Relaxed structures from a DFT study of Mo on Si's site at the Frank partial of interstitial type in Si (Fd-3m)

They can include metastable forms and reference structures, such as a clean host or a free molecule. Learned potentials proposed many of the starting structures, and made any amorphous part.

The defect in the dipole's cell (MoSi623), relaxed in r2SCAN with forces of up to 0.11 eV/Å left:
624
Lattice="20.0514 -20.3168 -0.0005 20.2121 20.3168 -0.0013 0 0 15.3992" pbc="T T T"
Si 25.356 -12.401 0.016
Si 25.375 -10.059 0.048
Si 18.658 -9.753 0.019
Si 14.127 -9.148 0.009
Si 20.908 -9.006 0.034
Si 14.143 -6.76 0.043
Si 32.261 -3.843 0.004
Si 23.339 5.917 0.049
Si 25.571 6.798 0.024
Si 18.8 9.018 0.032
Si 21.048 9.771 0.011
Si 14.333 12.391 0.017
Si 27.659 -9.537 0.086
Si 27.66 -7.156 0.092
Si 20.941 -6.653 0.066
Si 29.925 -6.592 0.094
Si 23.225 -5.968 0.079
Si 16.38 -5.892 0.063
Si 29.959 -4.21 0.111
Si 23.285 -3.589 0.106
Si 16.395 -3.514 0.11
Si 25.593 -2.903 0.115
Si 11.802 -2.81 0.119
Si 18.676 -2.736 0.112
Si 21.053 2.752 0.106
Si 27.959 2.936 0.07
Si 23.332 3.535 0.089
Si 16.459 3.599 0.126
Si 16.5 5.975 0.088
Si 9.777 6.551 0.123
Si 18.779 6.667 0.066
Si 12.043 7.128 0.108
Si 12.041 9.507 0.088
Si 14.323 10.047 0.05
Si 25.588 -0.477 0.161
Si 18.728 -0.365 0.174
Si 21.007 0.379 0.162
Si 27.816 0.418 0.159
Si 14.17 2.888 0.158
Si 9.755 4.155 0.172
Mo 30.168 0.189 0.29
Si 14.179 0.469 0.271
Si 11.914 -0.297 0.425
Si 8.28 -1.335 1.477
Si 31.696 1.619 1.487
Si 5.991 -1.135 1.605
Si 33.678 -1.131 1.674
Si 5.934 1.125 1.663
Si 22.057 18.351 1.745
Si 19.718 -19.148 1.765
Si 6.38 -4.759 1.844
Si 8.499 -3.629 1.843
Si 35.798 -1.955 1.756
Si 33.878 1.133 1.756
Si 3.822 1.952 1.752
Si 37.781 1.981 1.754
Si 22.12 16.009 1.841
Si 19.905 19.156 1.768
Si 24.11 -16.066 1.877
Si 17.555 -15.993 1.855
Si 19.75 -15.204 1.868
Si 26.44 -13.259 1.941
Si 13.115 -13.137 1.887
Si 19.754 -12.872 1.905
Si 15.294 -12.193 1.902
Si 21.989 -12.147 1.921
Si 15.292 -9.844 1.932
Si 10.813 -9.555 1.899
Si 17.52 -9.001 1.948
Si 10.858 -7.179 1.892
Si 33.333 -4.751 1.903
Si 35.624 -4.258 1.883
Si 31.247 3.831 1.898
Si 6.356 4.733 1.9
Si 33.366 4.872 1.869
Si 28.841 7.248 1.893
Si 22.198 9.033 1.939
Si 28.886 9.621 1.896
Si 24.425 9.895 1.919
Si 17.702 12.151 1.918
Si 24.429 12.252 1.887
Si 19.935 12.882 1.898
Si 13.254 13.243 1.945
Si 26.611 13.232 1.868
Si 19.927 15.214 1.86
Si 28.742 -10.452 2.017
Si 22.015 -9.812 1.957
Si 24.291 -9.19 1.975
Si 31.005 -7.516 2.014
Si 24.318 -6.826 2.004
Si 17.537 -6.642 1.983
Si 26.599 -6.22 2.02
Si 12.984 -6.023 1.972
Si 19.802 -5.873 1.995
Si 12.973 -3.589 2.034
Si 19.841 -3.51 2.028
Si 22.137 -2.784 2.034
Si 15.237 -2.735 2.042
Si 24.502 2.76 2.013
Si 19.897 3.529 2.028
Si 26.755 3.634 2
Si 19.924 5.893 1.993
Si 26.729 6.07 1.954
Si 13.111 6.195 2.037
Si 22.186 6.671 1.972
Si 15.391 6.819 2.011
Si 8.694 7.486 2.033
Si 15.411 9.183 1.978
Si 17.685 9.815 1.955
Si 10.959 10.426 2.015
Si 26.654 -3.816 2.051
Si 28.947 -3.25 2.1
Si 22.188 -0.407 2.07
Si 17.584 0.42 2.106
Si 24.478 0.361 2.103
Si 17.607 2.796 2.052
Si 10.79 3.148 2.132
Si 13.072 3.79 2.074
Si 15.314 -0.342 2.167
Si 28.941 -0.849 2.316
Si 10.867 0.712 2.428
Si 30.94 0.057 3.184
Si 8.808 -0.067 3.341
Si 5.009 -1.923 3.554
Si 32.565 -1.596 3.635
Si 7.129 1.594 3.586
Si 20.727 -18.346 3.704
Si 2.85 -1.159 3.662
Si 36.804 -1.147 3.687
Si 2.817 1.154 3.677
Si 36.874 1.167 3.719
Si 34.757 1.982 3.681
Si 18.894 18.352 3.701
Si 20.822 -16.004 3.79
Si 23.041 -15.269 3.806
Si 16.488 -15.208 3.793
Si 23.076 -12.955 3.844
Si 16.447 -12.887 3.825
Si 18.657 -12.089 3.837
Si 11.96 -10.208 3.827
Si 9.708 -6.528 3.808
Si 5.173 -4.211 3.761
Si 9.724 -4.14 3.792
Si 32.258 -3.888 3.82
Si 7.438 3.876 3.823
Si 29.964 4.224 3.815
Si 34.535 4.267 3.789
Si 29.985 6.605 3.815
Si 32.131 7.748 3.811
Si 25.583 9.191 3.848
Si 27.74 10.269 3.822
Si 21.048 12.112 3.827
Si 27.782 12.631 3.801
Si 23.259 12.924 3.808
Si 16.613 12.952 3.844
Si 23.218 15.245 3.771
Si 16.643 15.266 3.808
Si 18.856 16.008 3.785
Si 25.356 -12.4 3.867
Si 25.375 -10.057 3.899
Si 18.661 -9.749 3.871
Si 27.661 -9.533 3.938
Si 14.126 -9.15 3.86
Si 20.909 -9.005 3.885
Si 27.664 -7.152 3.946
Si 14.143 -6.761 3.894
Si 20.937 -6.655 3.918
Si 23.216 -5.971 3.931
Si 16.381 -5.892 3.912
Si 27.925 2.832 3.92
Si 23.337 3.531 3.937
Si 23.34 5.914 3.899
Si 16.501 5.974 3.938
Si 18.78 6.666 3.915
Si 25.57 6.798 3.879
Si 18.801 9.018 3.882
Si 12.041 9.508 3.938
Si 21.048 9.771 3.861
Si 14.324 10.044 3.903
Si 14.337 12.387 3.87
Si 29.935 -6.598 3.963
Si 29.954 -4.212 4.008
Si 23.268 -3.594 3.96
Si 16.398 -3.514 3.958
Si 25.558 -2.893 3.975
Si 11.802 -2.81 3.969
Si 18.681 -2.736 3.958
Si 18.742 -0.365 4.013
Si 21.03 0.377 3.996
Si 21.058 2.75 3.952
Si 14.171 2.887 4.006
Si 16.459 3.599 3.975
Si 9.754 4.155 4.022
Si 9.777 6.55 3.973
Si 12.043 7.128 3.958
Si 25.588 -0.467 4.057
Si 27.869 0.289 4.128
Si 14.179 0.468 4.119
Si 11.914 -0.298 4.274
Si 8.272 -1.336 5.329
Si 31.405 1.373 5.253
Si 5.981 -1.135 5.461
Si 5.922 1.126 5.518
Si 33.679 1.159 5.51
Si 35.826 -1.948 5.625
Si 33.722 -1.103 5.583
Si 3.806 1.95 5.613
Si 22.056 18.349 5.6
Si 19.905 19.155 5.629
Si 19.754 -19.151 5.65
Si 24.107 -16.068 5.73
Si 17.565 -15.991 5.715
Si 19.757 -15.202 5.724
Si 13.088 -13.188 5.732
Si 10.859 -7.181 5.743
Si 6.377 -4.757 5.697
Si 35.623 -4.251 5.729
Si 8.497 -3.628 5.694
Si 37.831 1.983 5.658
Si 31.207 3.661 5.686
Si 33.316 4.804 5.711
Si 28.839 7.239 5.748
Si 28.888 9.615 5.747
Si 24.427 12.254 5.739
Si 19.936 12.883 5.75
Si 26.609 13.234 5.721
Si 19.931 15.215 5.715
Si 22.123 16.009 5.693
Si 26.439 -13.26 5.791
Si 19.758 -12.871 5.759
Si 15.272 -12.22 5.751
Si 21.992 -12.146 5.773
Si 15.281 -9.864 5.782
Si 22.016 -9.811 5.808
Si 10.813 -9.558 5.751
Si 24.291 -9.187 5.825
Si 17.51 -9.012 5.798
Si 17.529 -6.651 5.834
Si 12.984 -6.024 5.822
Si 19.793 -5.88 5.846
Si 33.332 -4.741 5.75
Si 26.75 3.605 5.846
Si 6.353 4.732 5.751
Si 19.924 5.891 5.842
Si 26.73 6.05 5.802
Si 22.186 6.669 5.822
Si 22.197 9.033 5.789
Si 15.413 9.18 5.829
Si 17.687 9.814 5.806
Si 24.423 9.896 5.77
Si 17.704 12.15 5.771
Si 13.254 13.248 5.794
Si 28.743 -10.454 5.867
Si 31.009 -7.523 5.874
Si 24.317 -6.824 5.853
Si 26.597 -6.211 5.871
Si 26.637 -3.804 5.897
Si 12.974 -3.59 5.883
Si 19.83 -3.516 5.88
Si 28.913 -3.167 5.939
Si 22.12 -2.788 5.887
Si 15.239 -2.735 5.89
Si 22.16 -0.411 5.931
Si 17.591 0.419 5.948
Si 24.49 2.747 5.866
Si 17.608 2.795 5.9
Si 19.897 3.527 5.875
Si 13.074 3.789 5.922
Si 13.112 6.193 5.884
Si 15.392 6.817 5.861
Si 8.693 7.484 5.883
Si 10.961 10.419 5.869
Si 15.319 -0.342 6.012
Si 24.434 0.347 5.959
Si 10.792 3.148 5.981
Si 28.829 -0.72 6.182
Si 10.872 0.712 6.275
Si 30.846 0.089 7.144
Si 8.814 -0.066 7.186
Si 4.998 -1.921 7.411
Si 7.137 1.595 7.431
Si 32.505 -1.576 7.493
Si 2.835 -1.16 7.526
Si 36.764 1.171 7.544
Si 34.605 1.942 7.485
Si 20.727 -18.349 7.592
Si 20.821 -16.006 7.648
Si 16.461 -15.228 7.641
Si 5.171 -4.209 7.614
Si 9.726 -4.141 7.641
Si 36.802 -1.142 7.561
Si 2.815 1.152 7.551
Si 29.973 4.163 7.633
Si 34.502 4.237 7.634
Si 27.784 12.627 7.65
Si 23.216 15.248 7.626
Si 18.851 16.012 7.636
Si 18.892 18.357 7.565
Si 23.04 -15.269 7.659
Si 23.076 -12.955 7.696
Si 16.431 -12.905 7.673
Si 25.356 -12.4 7.718
Si 18.643 -12.099 7.686
Si 11.96 -10.223 7.675
Si 25.375 -10.058 7.748
Si 18.653 -9.758 7.72
Si 14.122 -9.159 7.709
Si 20.902 -9.012 7.735
Si 14.141 -6.767 7.744
Si 9.709 -6.53 7.657
Si 32.247 -3.875 7.666
Si 7.44 3.877 7.671
Si 23.338 5.911 7.749
Si 29.996 6.56 7.65
Si 25.571 6.789 7.725
Si 32.127 7.728 7.659
Si 18.8 9.018 7.733
Si 25.584 9.185 7.695
Si 21.047 9.772 7.712
Si 27.741 10.263 7.672
Si 21.046 12.114 7.679
Si 14.338 12.391 7.719
Si 23.257 12.926 7.66
Si 16.614 12.955 7.694
Si 16.639 15.271 7.658
Si 27.66 -9.533 7.787
Si 27.658 -7.151 7.794
Si 20.93 -6.661 7.768
Si 29.923 -6.576 7.802
Si 23.209 -5.976 7.781
Si 16.377 -5.897 7.763
Si 29.938 -4.177 7.835
Si 23.255 -3.599 7.812
Si 16.393 -3.517 7.809
Si 25.541 -2.894 7.827
Si 11.804 -2.81 7.818
Si 18.674 -2.739 7.81
Si 21.05 2.748 7.803
Si 27.905 2.818 7.784
Si 23.329 3.529 7.787
Si 16.461 3.598 7.825
Si 16.501 5.974 7.789
Si 9.778 6.549 7.823
Si 18.78 6.666 7.766
Si 12.046 7.122 7.806
Si 12.045 9.498 7.785
Si 14.325 10.046 7.751
Si 25.536 -0.47 7.921
Si 18.727 -0.367 7.866
Si 21.005 0.375 7.85
Si 14.172 2.887 7.856
Si 9.755 4.154 7.871
Si 27.795 0.29 8.043
Si 14.184 0.468 7.967
Si 11.918 -0.297 8.122
Si 8.283 -1.335 9.174
Si 31.319 1.341 9.224
Si 5.995 -1.134 9.305
Si 5.945 1.126 9.367
Si 33.605 1.153 9.391
Si 19.667 -19.148 9.504
Si 6.38 -4.758 9.545
Si 8.5 -3.628 9.542
Si 35.783 -1.938 9.487
Si 33.667 -1.107 9.458
Si 3.835 1.953 9.461
Si 37.712 1.967 9.514
Si 31.184 3.649 9.544
Si 22.114 16.012 9.546
Si 22.031 18.354 9.464
Si 19.871 19.157 9.505
Si 24.112 -16.065 9.579
Si 17.539 -16.004 9.566
Si 19.738 -15.212 9.573
Si 26.441 -13.259 9.641
Si 13.081 -13.204 9.583
Si 19.746 -12.879 9.608
Si 15.263 -12.229 9.6
Si 21.982 -12.152 9.623
Si 15.277 -9.871 9.631
Si 10.812 -9.566 9.597
Si 17.505 -9.017 9.648
Si 10.858 -7.187 9.59
Si 33.329 -4.735 9.596
Si 35.617 -4.246 9.578
Si 6.358 4.734 9.601
Si 33.3 4.785 9.566
Si 28.851 7.212 9.589
Si 22.197 9.032 9.638
Si 28.893 9.595 9.59
Si 24.423 9.895 9.615
Si 17.699 12.155 9.625
Si 24.428 12.252 9.585
Si 19.932 12.886 9.602
Si 26.61 13.235 9.568
Si 13.252 13.253 9.64
Si 19.922 15.219 9.568
Si 28.743 -10.454 9.715
Si 22.01 -9.816 9.657
Si 24.286 -9.192 9.675
Si 31.01 -7.53 9.701
Si 24.312 -6.829 9.702
Si 17.526 -6.656 9.684
Si 26.592 -6.216 9.721
Si 12.983 -6.027 9.671
Si 19.789 -5.884 9.696
Si 26.631 -3.809 9.741
Si 12.973 -3.592 9.733
Si 19.824 -3.52 9.732
Si 22.113 -2.791 9.74
Si 15.237 -2.737 9.742
Si 24.48 2.746 9.718
Si 19.897 3.527 9.727
Si 26.738 3.608 9.702
Si 19.923 5.891 9.692
Si 26.728 6.048 9.653
Si 13.113 6.193 9.736
Si 22.185 6.669 9.671
Si 15.392 6.82 9.711
Si 8.695 7.485 9.732
Si 15.411 9.184 9.68
Si 17.685 9.817 9.657
Si 10.962 10.415 9.706
Si 28.908 -3.174 9.788
Si 22.134 -0.414 9.785
Si 24.396 0.348 9.815
Si 17.584 0.419 9.803
Si 17.607 2.795 9.752
Si 10.793 3.148 9.83
Si 13.075 3.788 9.772
Si 15.314 -0.342 9.865
Si 28.814 -0.728 10.043
Si 10.876 0.712 10.124
Si 8.82 -0.07 11.037
Si 30.775 0.093 11.159
Si 5.015 -1.923 11.252
Si 7.147 1.594 11.285
Si 20.731 -18.346 11.404
Si 32.46 -1.569 11.398
Si 2.858 -1.159 11.362
Si 2.82 1.153 11.378
Si 36.658 1.166 11.434
Si 34.458 1.901 11.421
Si 18.827 18.362 11.435
Si 20.821 -16.005 11.491
Si 23.039 -15.268 11.506
Si 16.441 -15.242 11.492
Si 23.075 -12.955 11.543
Si 16.419 -12.916 11.524
Si 18.634 -12.106 11.535
Si 11.96 -10.223 11.523
Si 9.709 -6.53 11.504
Si 5.173 -4.211 11.46
Si 9.726 -4.141 11.489
Si 32.251 -3.88 11.518
Si 36.714 -1.148 11.455
Si 7.443 3.878 11.522
Si 29.973 4.159 11.495
Si 34.479 4.21 11.494
Si 30.001 6.557 11.508
Si 32.126 7.73 11.508
Si 25.583 9.191 11.542
Si 27.743 10.261 11.511
Si 21.048 12.112 11.526
Si 27.785 12.625 11.494
Si 23.259 12.923 11.507
Si 16.605 12.962 11.547
Si 23.217 15.245 11.471
Si 16.626 15.278 11.514
Si 18.838 16.015 11.489
Si 25.355 -12.402 11.566
Si 25.374 -10.06 11.597
Si 18.649 -9.764 11.57
Si 27.658 -9.538 11.636
Si 14.121 -9.159 11.558
Si 20.899 -9.016 11.584
Si 27.661 -7.159 11.639
Si 14.14 -6.767 11.593
Si 20.928 -6.665 11.618
Si 29.932 -6.619 11.631
Si 23.208 -5.979 11.63
Si 16.377 -5.897 11.613
Si 29.956 -4.245 11.642
Si 27.905 2.812 11.629
Si 23.332 3.534 11.641
Si 23.338 5.916 11.599
Si 16.5 5.974 11.638
Si 18.779 6.666 11.615
Si 25.569 6.801 11.569
Si 18.8 9.017 11.582
Si 12.042 9.506 11.635
Si 21.048 9.771 11.561
Si 14.322 10.053 11.602
Si 14.328 12.399 11.574
Si 23.255 -3.604 11.661
Si 16.393 -3.517 11.66
Si 25.54 -2.9 11.674
Si 11.803 -2.81 11.668
Si 18.674 -2.739 11.663
Si 18.723 -0.367 11.721
Si 21 0.378 11.707
Si 21.051 2.75 11.657
Si 14.171 2.887 11.707
Si 16.459 3.599 11.675
Si 9.757 4.156 11.721
Si 9.779 6.551 11.672
Si 12.045 7.128 11.656
Si 25.509 -0.482 11.759
Si 14.182 0.469 11.82
Si 27.758 0.272 11.887
Si 11.917 -0.297 11.974
Si 8.284 -1.337 13.025
Si 5.995 -1.135 13.154
Si 5.938 1.125 13.211
Si 19.714 -19.151 13.32
Si 33.385 1.117 13.334
Si 3.825 1.952 13.3
Si 37.775 1.977 13.308
Si 22.059 18.348 13.292
Si 19.908 19.155 13.321
Si 24.111 -16.066 13.426
Si 17.551 -15.997 13.406
Si 19.747 -15.205 13.418
Si 13.074 -13.203 13.434
Si 10.813 -9.558 13.444
Si 10.858 -7.182 13.439
Si 6.38 -4.761 13.393
Si 35.598 -4.241 13.435
Si 8.5 -3.63 13.392
Si 35.653 -1.924 13.383
Si 31.017 1.24 13.413
Si 31.162 3.612 13.412
Si 6.356 4.732 13.45
Si 33.28 4.782 13.414
Si 28.85 7.235 13.433
Si 28.889 9.611 13.437
Si 24.429 12.252 13.435
Si 19.934 12.883 13.448
Si 26.612 13.231 13.415
Si 19.924 15.215 13.412
Si 22.118 16.007 13.391
Si 26.44 -13.26 13.49
Si 19.753 -12.872 13.454
Si 15.259 -12.228 13.45
Si 21.989 -12.145 13.47
Si 15.277 -9.869 13.481
Si 22.018 -9.808 13.505
Si 24.296 -9.183 13.523
Si 17.506 -9.016 13.497
Si 24.329 -6.816 13.549
Si 17.528 -6.654 13.534
Si 12.983 -6.024 13.52
Si 19.792 -5.882 13.546
Si 33.31 -4.727 13.467
Si 33.483 -1.141 13.451
Si 26.754 3.64 13.533
Si 19.923 5.892 13.543
Si 26.729 6.072 13.495
Si 22.185 6.671 13.521
Si 22.198 9.033 13.488
Si 15.411 9.183 13.527
Si 17.685 9.815 13.504
Si 24.425 9.895 13.466
Si 17.701 12.151 13.469
Si 13.242 13.26 13.499
Si 28.742 -10.456 13.565
Si 31.001 -7.527 13.562
Si 26.615 -6.202 13.566
Si 26.681 -3.786 13.573
Si 12.973 -3.59 13.583
Si 19.829 -3.518 13.583
Si 28.995 -3.202 13.561
Si 22.121 -2.789 13.591
Si 15.237 -2.735 13.592
Si 22.137 -0.411 13.64
Si 17.605 2.796 13.602
Si 24.496 2.758 13.572
Si 19.895 3.528 13.579
Si 13.073 3.791 13.623
Si 13.111 6.196 13.585
Si 15.391 6.82 13.56
Si 8.693 7.483 13.582
Si 10.959 10.418 13.562
Si 29.135 -0.759 13.653
Si 15.314 -0.341 13.717
Si 17.584 0.42 13.657
Si 24.401 0.357 13.655
Si 10.792 3.149 13.681
Si 10.872 0.713 13.975
Si 8.815 -0.068 14.887
Si 5.012 -1.924 15.101
Si 7.138 1.594 15.132
Si 34.601 1.944 15.147
Si 20.735 -18.345 15.246
Si 2.853 -1.16 15.209
Si 36.799 -1.152 15.237
Si 2.822 1.152 15.224
Si 36.765 1.164 15.213
Si 18.891 18.352 15.245
Si 20.823 -16.003 15.337
Si 16.461 -15.224 15.334
Si 5.174 -4.212 15.309
Si 9.726 -4.141 15.34
Si 34.502 4.24 15.322
Si 27.784 12.627 15.346
Si 23.218 15.245 15.32
Si 18.846 16.009 15.332
Si 23.041 -15.268 15.354
Si 23.076 -12.954 15.392
Si 16.433 -12.9 15.368
Si 18.647 -12.095 15.382
Si 11.964 -10.203 15.373
Si 9.709 -6.53 15.355
Si 32.111 -1.497 15.357
Si 7.44 3.877 15.371
Si 30.022 4.25 15.357
Si 30.003 6.621 15.362
Si 32.139 7.757 15.361
Si 25.584 9.19 15.394
Si 27.743 10.263 15.364
Si 21.048 12.112 15.375
Si 23.26 12.923 15.357
Si 16.61 12.955 15.39
Si 16.631 15.269 15.353
